First-principles data

crystal; system; method; remark; dissolution energy at the most favourable site (referenced to the free gas, negative for binding, 5-cell median) [eV]
glassy SiO2 of low density; one Ne atom; PBE0-D3(BJ) on r2SCAN+rVV10 geometries; "not checked against measurements; the glass is a bond-switching model"; -0.08